Task: estimate the r²SCAN result for a vacant Si site near the interface of SiO$_2$ on 4H-SiC(1-100) (in 4H-SiC, d = 2.8 Å from interface 1, site CN = 4 (C)) (remark: one site in one model; the same calculation in HSE06 missed its lab check).
Answer: Hubbard U of the defect level, U_eff, with q = -2 as the middle charge state 0.66 eV and Hubbard U of the defect level, U_eff, with q = -3 as the middle charge state 0.60 eV

Q: What does HSE give for a Ga vacancy near the interface between Al$_2$O$_3$ and In$_{0.5}$Ga$_{0.5}$As(110) (interface 1, upper (110) surface of In$_{0.5}$Ga$_{0.5}$As adjoining Al$_2$O$_3$: site 1.0 Å within In$_{0.5}$Ga$_{0.5}$As, bonded to 3 As + 1 O) (remark: one site in one model; includes a wider rearrangement of the stack; the carrier is trapped on other atoms nearby; not converged with the cell's size; this method missed its lab check)?
A: The Hubbard U of the defect level, U_eff, with q = -1 as the middle charge state is 1.21 eV and the Hubbard U of the defect level, U_eff, with q = -2 as the middle charge state is -0.39 eV.

Task: estimate the HSE result for N_O near the a-SiO$_2$/a-InGaZnO$_4$ interface (at a depth of 1.3 Å in amorphous InGaZnO$_4$ from interface 1, with 1 Ga and 2 In nearest neighbors) (remark: one site in one model; includes a wider rearrangement of the stack; not converged with the cell's size; an unsure charge correction; this method missed its lab check).
Answer: Hubbard U of the defect level, U_eff, with q = +3 as the middle charge state -0.85 eV

Task: estimate the r²SCAN result for a near-interface interstitial H atom in the Al$_2$SiO$_5$-on-GaN(0001) stack (depth 0.3 Å in GaN from interface 2 (N-polar (000-1) GaN/Al$_2$SiO$_5$), q = +1: bonded to 1 N, q = -1: bonded to 1 Si) (remark: one site in one model; the H stays a proton, with its electrons on the stack's own atoms; the same calculation in HSE06 missed its lab check).
Answer: Hubbard U of the defect level, U_eff, with q = 0 as the middle charge state -1.33 eV

Task: estimate the HISS result for a vacancy on a Si site near the interface of pseudomorphic Ge on (001) Si (d = 4.8 Å into Si from interface 1, 4 bonded Si neighbours) (remark: one site in one model; the same calculation in HSE06 missed its lab check).
Answer: Hubbard U of the defect level, U_eff, with q = -1 as the middle charge state 0.28 eV

Task: estimate the HISS result for V_O near the a-La$_2$O$_3$/a-SiO$_2$ interface (a-La$_2$O$_3$ side, 4.0 Å from interface 2, site with 4 La nearest neighbors) (remark: one site in one model; not converged with the cell's size; the same calculation in HSE06 missed its lab check).
Answer: Hubbard U of the defect level, U_eff, with q = 0 as the middle charge state 0.52 eV and Hubbard U of the defect level, U_eff, with q = -1 as the middle charge state 0.20 eV